DFT results

compound & space group & theory & result \\
\hline
PuP$_{2}$H$_{8}$Cl$_{6}$ & Fm-3m, #225 & r2SCAN+rVV10 shifted to the HSE06 gap & refractive index at long wavelengths 1.73; electronic permittivity 2.99; refractive index at 589 nm 1.76; Abbe number 36; onset of direct absorption at 1 per μm 3.78 eV; calculated onset above band gap 0.58 eV \\
Na$_{2}$Cu$_{2}$PuS$_{4}$ & C2/m, #12 & r2SCAN shifted to the HSE06 gap & refractive index at long wavelengths 2.73; electronic permittivity 7.47; refractive index at 589 nm 2.79; birefringence at long wavelengths 0.667; birefringence at 589 nm 0.637; onset of direct absorption at 1 per μm 1.31 eV \\
V6O5F19 & P1 & r2SCAN+U+rVV10 shifted to the HSE06 gap & refractive index at long wavelengths 1.82; electronic permittivity 3.29; refractive index at 589 nm 1.86; birefringence at long wavelengths 0.180; birefringence at 589 nm 0.195; Abbe number 27 \\
Rb$_{2}$Ag$_{4}$S$_{3}$ & C2/m, #12 & r2SCAN shifted to the HSE06 gap & refractive index at long wavelengths 2.51; electronic permittivity 6.30; refractive index at 589 nm 2.66; birefringence at long wavelengths 0.238; birefringence at 589 nm 0.204; onset of direct absorption at 1 per μm 0.97 eV \\
VSb(SeO3)4 & P21/c & r2SCAN shifted to the HSE06 gap & refractive index at long wavelengths 1.85; electronic permittivity 3.41; refractive index at 589 nm 1.89; birefringence at long wavelengths 0.016; birefringence at 589 nm 0.021; Abbe number 26 \\
Cs$_{3}$Ag$_{2}$HP$_{4}$O$_{14}$ & P-1, #2 & r2SCAN shifted to the HSE06 gap & refractive index at long wavelengths 1.81; electronic permittivity 3.26; refractive index at 589 nm 2.18; birefringence at long wavelengths 0.544; birefringence at 589 nm 1.366; onset of direct absorption at 1 per μm 2.41 eV \\
Pb$_{4}$I$_{3}$Br$_{5}$ & P3m1, #156 & r2SCAN+rVV10 shifted to the HSE06 gap & refractive index at long wavelengths 2.30; electronic permittivity 5.29; refractive index at 589 nm 2.44; birefringence at long wavelengths 0.072; birefringence at 589 nm 0.088; Abbe number 13 \\
Ca$_{2}$AuP & R3m, #160 & r2SCAN+rVV10 shifted to the HSE06 gap & refractive index at long wavelengths 3.23; electronic permittivity 10.4; refractive index at 589 nm 3.07; birefringence at long wavelengths 0.751; birefringence at 589 nm 0.353; onset of direct absorption at 1 per μm 1.12 eV \\
Cs$_{2}$IrO$_{2}$Cl$_{4}$ & I4/mmm, #139 & r2SCAN+rVV10 shifted to the HSE06 gap & refractive index at long wavelengths 1.93; electronic permittivity 3.74; refractive index at 589 nm 2.00; birefringence at long wavelengths 0.265; birefringence at 589 nm 0.403; onset of direct absorption at 1 per μm 1.73 eV \\
KAgSeO$_{4}$ & P31c, #159 & r2SCAN shifted to the HSE06 gap & refractive index at long wavelengths 1.68; electronic permittivity 2.82; refractive index at 589 nm 1.71; birefringence at long wavelengths 0.004; birefringence at 589 nm 0.005; Abbe number 37 \\
C$_{8}$H$_{18}$N$_{2}$O$_{12}$Se$_{2}$V$_{2}$ & P-1, #2 & r2SCAN+U+rVV10 shifted to the HSE06 gap & refractive index at long wavelengths 1.69; electronic permittivity 2.87; refractive index at 589 nm 1.72; birefringence at long wavelengths 0.134; birefringence at 589 nm 0.145; Abbe number 38 \\
K$_{4}$Cu$_{2}$SbAs & Amm2, #38 & r2SCAN+rVV10 shifted to the HSE06 gap & refractive index at long wavelengths 2.51; electronic permittivity 6.28; refractive index at 589 nm 2.99; birefringence at long wavelengths 0.370; birefringence at 589 nm 0.640; onset of direct absorption at 1 per μm 2.24 eV \\
KRuIrO6 & P312 & r2SCAN shifted to the HSE06 gap & refractive index at long wavelengths 2.86; electronic permittivity 8.20; refractive index at 589 nm 4.52; birefringence at long wavelengths 1.042; birefringence at 589 nm 3.139; onset of direct absorption at 1 per μm 1.48 eV \\
TlCeMgBr6 & P-31c & r2SCAN+U shifted to the HSE06 gap & refractive index at long wavelengths 1.74; electronic permittivity 3.01; refractive index at 589 nm 1.76; birefringence at long wavelengths 0.016; birefringence at 589 nm 0.017; Abbe number 41 \\
triclinic RuRb3F6 & P-1, triclinic & r2SCAN shifted to the HSE06 gap & refractive index at long wavelengths 1.49; electronic permittivity 2.23; refractive index at 589 nm 1.50; birefringence at long wavelengths 0.012; birefringence at 589 nm 0.013; onset of direct absorption at 1 per μm 7.08 eV \\
C$_{12}$H$_{44}$Cl$_{12}$In$_{2}$N$_{6}$O$_{4}$ & P-1, #2 & r2SCAN+rVV10 shifted to the HSE06 gap & refractive index at long wavelengths 1.65; electronic permittivity 2.71; refractive index at 589 nm 1.67; birefringence at long wavelengths 0.014; birefringence at 589 nm 0.014; Abbe number 49 \\